Be2SiTe4 (space group I-42m), temperature: 300; Boltzmann equation in r2SCAN+rVV10; directionally averaged lattice thermal conductivity κ_L at 300 K from the r2SCAN phonon BTE: 3.14 W m-1 K-1; lattice thermal conductivity along the least conductive direction at 300 K (dispersion-corrected r2SCAN): 1.04 W m-1 K-1; highest-to-lowest directional ratio of lattice thermal conductivity κ_l at 300 K obtained by solving the BTE with r2SCAN force constants: 4.03; mode-averaged phonon linewidth normalized by frequency at 300 K in r2SCAN with van der Waals corrections: 1.6 %; coherence fraction κ_C/(κ_P + κ_C) at 300 K from r2SCAN BTE calculations: 2.43 %
NaSmRhTaO6 (space group P21/m); r2SCAN, of the electrons alone, at long wavelengths; refractive index: 2.532; optical anisotropy Δn: 0.089